DFT results

At the rev-vdW-DF2 level, butter of arsenic [No. 148] (P = 3 GPa) shows a lowest optical phonon frequency at Γ (imaginary shown as negative) of 78.23 cm⁻¹.

At the LDA level, carbon dioxide [No. 136] (P = 1 GPa) shows a lowest optical phonon frequency at Γ (imaginary shown as negative) of 144.1 cm⁻¹.